Calculated properties

In2Ti6N (P4/mmm, tetragonal), point defect Sn(Ti) (14-fold site), with 8.33% tin
functional: HSE06 hybrid DFT
density of electronic states g(E) within roughly 0.4 eV on either side of the Fermi level: 0.740 states/eV per atom

Ni5Co3 (Pmm2, orthorhombic), point defect Co(Ni)⁰ (site 4 of 5), periodic cell with 32 atoms
functional: MGGAC
density of electronic states g(E) within roughly 0.4 eV on either side of the Fermi level: 0.936 states/eV per atom
spin polarisation near the Fermi level: -71.75 %
total magnetization of the cell: 37.96 Bohr magnetons
highest spin moment of any atom: 2.017 Bohr magnetons

Al3CaGe (P1, triclinic), point defect Sr(Ca), site fraction 1/5
functional: r2SCAN meta-GGA
density of electronic states g(E) within roughly 0.4 eV on either side of the Fermi level: 0.395 states/eV per atom

SnPtLi (F-43m, cubic)
functional: DFT (PBEsol)
density of electronic states g(E) within roughly 0.4 eV on either side of the Fermi level: 0.457 states/eV per atom